Computed values

When RbHf2N3 (I4/mmm, #139) is calculated with DD-r²SCANH with spin-orbit coupling, the DD-r²SCANH E_g(min. direct) − E_g(fundamental) is 0.00 eV.
When GeF3 (R-3, #148) is calculated with DD-r²SCANH with spin-orbit coupling, the DD-r²SCANH E_g(min. direct) − E_g(fundamental) is 0.17 eV.
When KMgP (P4/nmm, #129) is calculated with DD-r²SCANH, the DD-r²SCANH E_g(min. direct) − E_g(fundamental) is 0.05 eV.
We ran DD-r²SCANH on Mg2TiO4 (Pnma) and found that its DD-r²SCANH E_g(min. direct) − E_g(fundamental) is 0.11 eV.
We ran DD-r²SCANH with spin-orbit coupling on CdInPS (Pmn21) and found that its DD-r²SCANH E_g(min. direct) − E_g(fundamental) is 0.00 eV.
When CaPb2TeO6 (P2_1/c, #14) is calculated with DD-r²SCANH with spin-orbit coupling, the DD-r²SCANH E_g(min. direct) − E_g(fundamental) is 0.07 eV.
We ran DD-r²SCANH with spin-orbit coupling on HgAl2Te4 (P-42m, #111) and found that its DD-r²SCANH E_g(min. direct) − E_g(fundamental) is 0.00 eV.
When BaPb(CO3)2 (Pm, #6) is calculated with DD-r²SCANH with spin-orbit coupling, the DD-r²SCANH E_g(min. direct) − E_g(fundamental) is 0.13 eV.
We ran DD-r²SCANH with spin-orbit coupling on ordered CsSn0.5Ge0.5Br3 (P2_1/m, #11) and found that its DD-r²SCANH E_g(min. direct) − E_g(fundamental) is 0.11 eV.
When ZrTi2S6 (P-31m, #162) is calculated with DD-r²SCANH with spin-orbit coupling, the DD-r²SCANH E_g(min. direct) − E_g(fundamental) is 0.38 eV.
We ran DD-r²SCANH with spin-orbit coupling on ordered Sr0.5Ca0.5SnO3 (R3, #146) and found that its DD-r²SCANH E_g(min. direct) − E_g(fundamental) is 0.31 eV.
When Na3Ca2SbO6 (C2/m, #12) is calculated with DD-r²SCANH with spin-orbit coupling, the DD-r²SCANH E_g(min. direct) − E_g(fundamental) is 0.21 eV.
We ran DD-r²SCANH on Na2MgSiS4 (C2) and found that its DD-r²SCANH E_g(min. direct) − E_g(fundamental) is 0.12 eV.
When PbS (Cmcm, #63) is calculated with DD-r²SCANH with spin-orbit coupling, the DD-r²SCANH E_g(min. direct) − E_g(fundamental) is 0.00 eV.
When ordered Sn0.5Ge0.5F2 (P2_1, #4) is calculated with DD-r²SCANH with spin-orbit coupling, the DD-r²SCANH E_g(min. direct) − E_g(fundamental) is 0.52 eV.
When SrSn3F8 (P4mm) is calculated with DD-r²SCANH with spin-orbit coupling, the DD-r²SCANH E_g(min. direct) − E_g(fundamental) is 0.00 eV.
We ran DD-r²SCANH with spin-orbit coupling on Li2ZrN2 (P-3m1) and found that its DD-r²SCANH E_g(min. direct) − E_g(fundamental) is 0.75 eV.
When CoScO3 (R3c) is calculated with DD-r²SCANH, the DD-r²SCANH E_g(min. direct) − E_g(fundamental) is 0.00 eV.
When LiNbO3-type MgTiO3 (R3c) is calculated with DD-r²SCANH, the DD-r²SCANH E_g(min. direct) − E_g(fundamental) is 0.20 eV.
We ran DD-r²SCANH with spin-orbit coupling on Fr2MgH4 (C2/m) and found that its DD-r²SCANH E_g(min. direct) − E_g(fundamental) is 0.01 eV.
When Zn2P3Cl (C2/c, #15) is calculated with DD-r²SCANH with spin-orbit coupling, the DD-r²SCANH E_g(min. direct) − E_g(fundamental) is 0.25 eV.
We ran DD-r²SCANH with spin-orbit coupling on CaHg2F4 (I4/mmm, #139) and found that its DD-r²SCANH E_g(min. direct) − E_g(fundamental) is 0.64 eV.
When TlSCN (Pbcm, #57) is calculated with DD-r²SCANH with spin-orbit coupling, the DD-r²SCANH E_g(min. direct) − E_g(fundamental) is 0.40 eV.
We ran DD-r²SCANH with spin-orbit coupling on K2TeS2 (Imm2, #44) and found that its DD-r²SCANH E_g(min. direct) − E_g(fundamental) is 0.06 eV.